formula; space group; case; functional; result
monoclinic Cd₂ZnCl₆; C2/m; -; PET-OMat-S+D3(BJ) (machine-learned potential); ΔEf -1.34 eV atom⁻¹
(100) orthorhombic RuNiSnSi surface; Pmn2₁; thickness t = 7.4 Å; GGA-PBE; electronic DOS in a window of about ±0.2 eV centered on the Fermi energy 0.516 states/eV per atom